Computed values

Q: What does harmonic transition-state theory on r2SCAN+rVV10//rev-vdW-DF2 give for the reaction CCHCHCCHC* → CCHCHC* + CHC* on Rh(111) precovered with 4.0 N per nm² (1.01 nm² cell) (remark: the same calculation in rev-vdW-DF2 missed its lab check on clean surfaces' barriers; the layer rearranges into a higher form than its reference, and a lower one may exist; the slab's lower magnetic state isn't used)?
A: The log10 of the forward rate constant in s⁻¹ (200 °C) is -3.9, the log10 of the forward rate constant in s⁻¹ (300 °C) is -0.8 and the log10 of the forward rate constant in s⁻¹ (400 °C) is 1.4.

Task: estimate the harmonic transition-state theory on RPBE//rev-vdW-DF2 result for CH3CH(a) → CH3C(a) + H(a) on the Mo(111) facet.
Answer: log10 of the forward rate constant in s⁻¹ (200 °C) 8.9, log10 of the forward rate constant in s⁻¹ (300 °C) 9.5, log10 of the forward rate constant in s⁻¹ (400 °C) 9.9 and log10 of the backward rate constant in s⁻¹ (300 °C, per site at unit coverages) 5.8

Task: estimate the harmonic transition-state theory on rev-vdW-DF2 result for Mo(C6H6)2(ads) → Mo(C6H6)(ads) + C6H6(ads) on Mo3Si(110) with Si termination (remark: this method missed its lab check on barriers; the path may rise further; only an estimate, as no saddle converged).
Answer: log10 of the forward rate constant in s⁻¹ (200 °C) -9.8, log10 of the forward rate constant in s⁻¹ (300 °C) -5.6, log10 of the forward rate constant in s⁻¹ (400 °C) -2.7, log10 of the backward rate constant in s⁻¹ (300 °C, per site at unit coverages) -26.1 and log10 of the reaction probability per collision from the gas (300 °C) -13.9

Q: What does harmonic transition-state theory on rev-vdW-DF2 give for the reaction HCO* → CH* + O* on Si-terminated MnP-type RhSi(011) (axes b < a < c) (remark: this method missed its lab check on barriers)?
A: The log10 of the forward rate constant in s⁻¹ (200 °C) is 0.6, the log10 of the forward rate constant in s⁻¹ (300 °C) is 2.8, the log10 of the forward rate constant in s⁻¹ (400 °C) is 4.4 and the log10 of the backward rate constant in s⁻¹ (300 °C, per site at unit coverages) is 8.2.

Q: What does harmonic transition-state theory on RPBE//rev-vdW-DF2 give for the loss of one H atom from adsorbed SiH(CH3)3 to the Ru(0001) surface, leaving Si(CH3)3* and H*, at a silicon precoverage of 11.8 atoms per nm² (surface cell area 1.02 nm²) (remark: the surface itself rearranges; the layer rearranges into a lower form than its reference; counts from the reactant's rearranged layer; may be too fast, as any rise to the separated fragments isn't counted; the reactant is unbound in this method, so this means little)?
A: The log10 of the forward rate constant in s⁻¹ (200 °C) is 8.4, the log10 of the forward rate constant in s⁻¹ (300 °C) is 8.9 and the log10 of the forward rate constant in s⁻¹ (400 °C) is 9.4.

Q: What does harmonic transition-state theory on rev-vdW-DF2 give for the reaction WHCl4* → WCl4* + H* on W(110) (remark: this method missed its lab check on barriers)?
A: The log10 of the forward rate constant in s⁻¹ (200 °C) is 9.3, the log10 of the forward rate constant in s⁻¹ (300 °C) is 10.0, the log10 of the forward rate constant in s⁻¹ (400 °C) is 10.6 and the log10 of the backward rate constant in s⁻¹ (300 °C, per site at unit coverages) is 7.2.

Q: What does harmonic transition-state theory on rev-vdW-DF2 give for the decomposition of adsorbed SiBr4 to adsorbed SiBr3 and adsorbed Br on the silicon-terminated (10-11) face of hexagonal MoSi2 (remark: this method missed its lab check on barriers; the surface itself rearranges)?
A: The log10 of the forward rate constant in s⁻¹ (200 °C) is 7.5, the log10 of the forward rate constant in s⁻¹ (300 °C) is 8.5, the log10 of the forward rate constant in s⁻¹ (400 °C) is 9.2, the log10 of the backward rate constant in s⁻¹ (300 °C, per site at unit coverages) is -1.1 and the log10 of the reaction probability per collision from the gas (300 °C) is -3.9.

Task: estimate the harmonic transition-state theory on RPBE//rev-vdW-DF2 result for the reaction CH3CH2CHC* → CH3CHCHC* + H* on Al/Rh-terminated RhAl(110).
Answer: log10 of the forward rate constant in s⁻¹ (200 °C) 3.5, log10 of the forward rate constant in s⁻¹ (300 °C) 5.0, log10 of the forward rate constant in s⁻¹ (400 °C) 6.2 and log10 of the backward rate constant in s⁻¹ (300 °C, per site at unit coverages) 8.8

Q: What does harmonic transition-state theory on rev-vdW-DF2 give for the reaction cyclo[CCHCHCHCHCH]* → cyclo[CCCHCHCHCH]* + H* on Ru/Si-terminated CsCl-type RuSi(110) (remark: this method missed its lab check on barriers)?
A: The log10 of the forward rate constant in s⁻¹ (200 °C) is 4.7, the log10 of the forward rate constant in s⁻¹ (300 °C) is 6.3, the log10 of the forward rate constant in s⁻¹ (400 °C) is 7.4 and the log10 of the backward rate constant in s⁻¹ (300 °C, per site at unit coverages) is 9.3.

Task: estimate the harmonic transition-state theory on rev-vdW-DF2 result for the reaction Ta(N(CH3)2)* + H* → Ta* + HN(CH3)2* on N-terminated ε-TaN(10-11) (remark: this method missed its lab check on barriers; the saddle is only one stage's, and another may be higher; DFT didn't follow the whole path).
Answer: log10 of the forward rate constant in s⁻¹ (200 °C, per site at unit coverages) -13.8, log10 of the forward rate constant in s⁻¹ (300 °C, per site at unit coverages) -9.3, log10 of the forward rate constant in s⁻¹ (400 °C, per site at unit coverages) -6.1 and log10 of the backward rate constant in s⁻¹ (300 °C, per site at unit coverages) 3.6

Q: What does harmonic transition-state theory on RPBE//rev-vdW-DF2 give for the reaction Ta(CH3)* + H* → Ta* + CH4* on Si-terminated TaSi2(10-12) (remark: the saddle is only one stage's, and another may be higher; DFT didn't follow the whole path)?
A: The log10 of the forward rate constant in s⁻¹ (200 °C, per site at unit coverages) is 2.6, the log10 of the forward rate constant in s⁻¹ (300 °C, per site at unit coverages) is 4.4, the log10 of the forward rate constant in s⁻¹ (400 °C, per site at unit coverages) is 5.7 and the log10 of the backward rate constant in s⁻¹ (300 °C, per site at unit coverages) is 7.9.

Q: What does harmonic transition-state theory on rev-vdW-DF2 give for CH2C(CH2)N* → CH2CN* + CH2* on Cu(111) (remark: this method missed its lab check on barriers)?
A: The log10 of the forward rate constant in s⁻¹ (200 °C) is 1.3, the log10 of the forward rate constant in s⁻¹ (300 °C) is 3.5, the log10 of the forward rate constant in s⁻¹ (400 °C) is 5.1 and the log10 of the backward rate constant in s⁻¹ (300 °C, per site at unit coverages) is 7.9.

Q: What does harmonic transition-state theory on optB88-vdW//rev-vdW-DF2 give for Al(CH3)BrCl(ads) → AlBrCl(ads) + CH3(ads) on Al3Ta(110) with Al termination (remark: the same calculation in rev-vdW-DF2 missed its lab check on barriers; the saddle has no imaginary mode on a rigid slab)?
A: The log10 of the forward rate constant in s⁻¹ (200 °C) is 3.8, the log10 of the forward rate constant in s⁻¹ (300 °C) is 5.3, the log10 of the forward rate constant in s⁻¹ (400 °C) is 6.3, the log10 of the backward rate constant in s⁻¹ (300 °C, per site at unit coverages) is 9.9 and the log10 of the reaction probability per collision from the gas (300 °C) is 0.0.

Q: What does harmonic transition-state theory on optB88-vdW//rev-vdW-DF2 give for the reaction Mo(NH3)(Cp)* → Mo(Cp)* + NH3* on Mo/N-terminated β-Mo2N(001) (remark: the same calculation in rev-vdW-DF2 missed its lab check on barriers)?
A: The log10 of the forward rate constant in s⁻¹ (200 °C) is 12.5, the log10 of the forward rate constant in s⁻¹ (300 °C) is 12.7 and the log10 of the forward rate constant in s⁻¹ (400 °C) is 12.8.

Q: What does harmonic transition-state theory on optB88-vdW//rev-vdW-DF2 give for the reaction Al(N(CH3)2)2F* → Al(N(CH3)2)F* + N(CH3)2* on Al-terminated γ-TiAl(110) (remark: the same calculation in rev-vdW-DF2 missed its lab check on barriers)?
A: The log10 of the forward rate constant in s⁻¹ (200 °C) is 3.3, the log10 of the forward rate constant in s⁻¹ (300 °C) is 5.0, the log10 of the forward rate constant in s⁻¹ (400 °C) is 6.3, the log10 of the backward rate constant in s⁻¹ (300 °C, per site at unit coverages) is 7.0 and the log10 of the reaction probability per collision from the gas (300 °C) is 0.0.

Task: estimate the harmonic transition-state theory on optB88-vdW//rev-vdW-DF2 result for CH3CN* → CH2CN* + H* on Al/Co-terminated CoAl(110) (remark: the same calculation in rev-vdW-DF2 missed its lab check on barriers).
Answer: log10 of the forward rate constant in s⁻¹ (200 °C) -1.6, log10 of the forward rate constant in s⁻¹ (300 °C) 0.9, log10 of the forward rate constant in s⁻¹ (400 °C) 2.7, log10 of the backward rate constant in s⁻¹ (300 °C, per site at unit coverages) 3.2 and log10 of the reaction probability per collision from the gas (300 °C) 0.0